Within DFT-r2SCAN, a (1 0 0)-oriented Ni7Cu3 surface (C2/m, #12) (12.3 Å thick film) is found to have a D(E) averaged from about 0.2 eV below to about 0.2 eV above EF of 0.971 states/eV per atom, a spin polarization around the Fermi energy of -68.08 % and a max. atomic spin moment ms of 0.876 μB.
Within DFT-PBEsol, a (1 0 0)-oriented PtNi3Al4 surface (I4/mmm, #139) (4.1 Å thick film) is found to have a D(E) averaged from about 0.2 eV below to about 0.2 eV above EF of 0.672 states/eV per atom.
Within r2SCAN+D3(BJ)-ATM+SOC, a (11-20)-oriented RhTeS2 surface (R-3m, #166) (8.8 Å thick film) is found to have a D(E) averaged from about 0.2 eV below to about 0.2 eV above EF of 0.274 states/eV per atom.
Within HISS, the (100) surface of CaPdAuGa2 (P4/nmm) (4.2 Å film) (remark: doubtful) is found to have a D(E) averaged from about 0.2 eV below to about 0.2 eV above EF of 0.284 states/eV per atom.
Within DFT-r2SCAN, a (010) film of ZrTaC2 (about 9 Å thick, with W for the outermost Ta) is found to have a D(E) averaged from about 0.2 eV below to about 0.2 eV above EF of 0.289 states/eV per atom.
a (1 1 0)-oriented MgIrCoAl surface (F-43m, #216) (16.8 Å thick film) was studied in DFT-r2SCAN (remark: doubtful), where its D(E) averaged from about 0.2 eV below to about 0.2 eV above EF equals 0.374 states/eV per atom, its spin polarization around the Fermi energy equals -14.15 % and its max. atomic spin moment ms equals 1.645 μB.
Within DFT-PBEsol, a (0 1 0)-oriented TiRh surface (Cmcm, #63) (9.3 Å thick film) is found to have a D(E) averaged from about 0.2 eV below to about 0.2 eV above EF of 0.842 states/eV per atom.
Within HISS, the (10-10) surface of GdPt2In (P63/mmc) (7.9 Å film) is found to have a D(E) averaged from about 0.2 eV below to about 0.2 eV above EF of 0.378 states/eV per atom, a spin polarization around the Fermi energy of -3.00 % and a max. atomic spin moment ms of 7.159 μB.
Within HISS, a (110) film of Ti2ZnGe3 (about 8 Å thick (on the ordered crystal's own axes)) is found to have a D(E) averaged from about 0.2 eV below to about 0.2 eV above EF of 0.320 states/eV per atom.
Within HSE12s, a (10-10)-oriented TaMnGe surface (P-62m, #189) (22.2 Å thick film) is found to have a D(E) averaged from about 0.2 eV below to about 0.2 eV above EF of 0.333 states/eV per atom, a spin polarization around the Fermi energy of 31.37 % and a max. atomic spin moment ms of 4.066 μB.
Within HSE12, a sheet of Zr3TaS8 (R-3m) (3 layers) is found to have a D(E) averaged from about 0.2 eV below to about 0.2 eV above EF of 0.288 states/eV per atom.
Within DFT (LDA), Sr2PdIn2 (C2/m, #12) is found to have a D(E) averaged from about 0.2 eV below to about 0.2 eV above EF of 0.610 states/eV per atom.
Mg2Ga2Al3 (C2/m, #12) was studied in vdW-DF3-opt1, where its D(E) averaged from about 0.2 eV below to about 0.2 eV above EF equals 0.292 states/eV per atom.
Within DFT-PBEsol, a (1 1 1)-oriented L12 VRh3 surface (8.7 Å thick film) is found to have a D(E) averaged from about 0.2 eV below to about 0.2 eV above EF of 1.083 states/eV per atom.
Within r2SCAN+rVV10, a (10-11)-oriented VMo6 surface (R-3m, #166) (3.7 Å thick film) is found to have a D(E) averaged from about 0.2 eV below to about 0.2 eV above EF of 1.052 states/eV per atom.
Within N12, Zr2SSeTe2 (Pm) is found to have a D(E) averaged from about 0.2 eV below to about 0.2 eV above EF of 0.212 states/eV per atom.